Computed values

α-quartz GeO2 in P3121, vacancy of Ge next to interstitial H, charge -3, C1 symmetry
functional: RPBE at r2SCAN's lattice
bond length H-O (at the defect, 72-site cell, one k-point): 1.065 Å
distance H···O (to the nearest acceptor that the defect's H faces, 72-site cell, one k-point): 1.464 Å

Si in Fd-3m, #227, Ar interstitial at the 90° Shockley partial dislocation, Burgers vector 1/6⟨112⟩, line along ⟨110⟩, glide plane (111), core structure: glide set, with the single-period reconstruction, one defect per 15.4 Å of line
functional: r2SCAN meta-GGA
remark: this method missed its lab check; the clean core has a lower form, which was corrected for
binding energy to the dislocation (positive if they attract, charge 0): 3.04 eV

O vacancy with added F near the amorphous ZrO2/amorphous SiO2 interface, 0.3 Å from interface 1 on the amorphous ZrO2 side
functional: HISS
remark: one site in one model; not checked against measurements
binding energy (positive if bound) relative to a free F atom (charge +1 before and after): 7.12 eV
binding energy (positive if bound) relative to a free F atom (charge 0 before and after): 4.94 eV
binding energy (positive if bound) relative to a free F atom (Fermi level at the CBM of amorphous ZrO2): 5.17 eV

otherwise clean GaAs(001)-c(4×4)α, reaction AsH3(g) + Cl* → AsH2* + HCl(g) (exchange with a surface group; the molecule's H atom bonds to the surface group's Cl atom, and the rest of the molecule stays on the surface) at a surface Ga atom, a neighbouring As bears H, the dimer is the middle one of its block, 1.28 nm² cell
functional: RPBE//r2SCAN+rVV10
remark: not checked against measurements; includes a rearrangement after desorption
desorption energy of the gaseous product: -0.59 eV

amorphous indium gallium oxide with an atomic In:Ga ratio of 1:1, O atom (bonded to 2 In and 1 Ga; 2.69 Å from the defect) (the higher in shift of 2 such) at an O vacancy holding two H (charge 0; as two H on metals; the missing O was bonded to 3 In and 1 Ga; nearest metals In at 1.9 Å, In at 2.1 Å, Ga at 2.4 Å, In at 2.5 Å and In at 3.9 Å)
functional: r2SCAN meta-GGA
remark: not checked against measurements; a learned potential made the glass; with the core hole its sign may differ
initial-state O 1s binding-energy shift (relative to its element's mean in the defect-free film): 0.21 eV
initial-state O 1s binding-energy shift (relative to the same atom without the defect): 0.02 eV

hydroxyl-covered monoclinic HfO2(-111) with OH densities of 2.3 nm⁻² (terminal) and 2.3 nm⁻² (bridging), Cl atom (in Cl2OV; bonded to V) of the adsorbed product of the step O-H* + VOCl3 → O-VOCl2* + HCl, surface coverage 0.76 nm⁻²
functional: HSE06 ΔSCF on r2SCAN+rVV10 geometries
remark: its lab check passed, but had no case like this; the product may have lower forms
core-level Cl 2p3/2 binding energy (from the vacuum level of the adsorbate-free surface, calibrated to one measured line): 203.56 eV

solid Ta(C5H15N2Si)2Cl3 (C5H15N2Si has SMILES CN(C)[N-][Si](C)(C)C), P21/c molecular crystal with 8 formula units in the primitive unit cell
functional: r2SCAN-D4//rev-vdW-DF2
remark: the same calculation in rev-vdW-DF2 missed its lab check on differences between like compounds
static sublimation energy (no vibrations): 120.7 kJ/mol
sublimation enthalpy at 298 K (estimated as the static energy minus 2RT): 115.8 kJ/mol
D4 dispersion part of the static sublimation energy: 74.5 kJ/mol

wurtzite ZnO in P63mc, Si on Zn's site next to interstitial H, net spin 1 μB at charge +2 and 0 μB at charge +1
functional: HISS
remark: one charge is never the lowest (negative U); the pair isn't bound at some charges; this method missed its lab check
transition level above valence band (+2/+1): 1.65 eV
transition level below conduction band (+2/+1): 1.82 eV

CaF2(111), ligand transfer F* + HCl → Cl* + HF, which hands Cl to a top Ca atom (originally bonded to 7 F), cell area 1.52 nm²
functional: transition-state theory on HSE06-D3(BJ)//r2SCAN+rVV10
remark: r2SCAN+rVV10 missed its lab check on barriers; a higher saddle may lie on the way; the products lie above the transition state
log10 of the rate constant of crossing the barrier in s⁻¹ (from the adsorbed state, 150 °C): 10.9
log10 of the rate constant of crossing the barrier in s⁻¹ (from the adsorbed state, 250 °C): 11.2
log10 of the rate constant of crossing the barrier in s⁻¹ (from the adsorbed state, 350 °C): 11.4

otherwise H-covered Ge(110), reaction Si(SiH3)4(g) → Si(SiH3)3* + SiH3* (dissociative adsorption) at two bonded surface atoms (bare Ge and bare Ge), 1.36 nm² cell
functional: rev-vdW-DF2//r2SCAN+rVV10
remark: r2SCAN+rVV10 missed its lab check on barriers
activation barrier (from the adsorbed state): 1.04 eV
transition-state energy (relative to the separated reactants): 0.53 eV
reverse barrier: 1.95 eV
overall barrier (largest rise from any state to a later one): 1.04 eV

beta-Ga2O3 in C2/m, #12, (In(Ga) + V(Ga)) complex, charge -1, spin 1, on the Ga site with 4 O at a mean 1.84 Å and the Ga site with 6 O at a mean 2.00 Å, about Cs symmetry, nucleus: O with 2 Ga at 1.97 to 1.98 Å, 7.45 Å from the atom with the most spin
functional: r2SCAN on HSE06 geometries
quadrupole coupling eQVzz/h of ¹⁷O: -13.7 MHz
net spin on the atom (in its Voronoi cell): 0.881 electrons

CH3O adsorbed on ethylbenzene-precovered Mo(321) (1.2 PhEt/nm²), 1.67 nm² cell, PhEt: ethylbenzene
functional: r2SCAN+rVV10//rev-vdW-DF2
remark: the same calculation in rev-vdW-DF2 missed its lab check on clean surfaces; the clean surface's cell may differ in width
change in adsorption energy from the clean surface (positive if weaker): 0.03 eV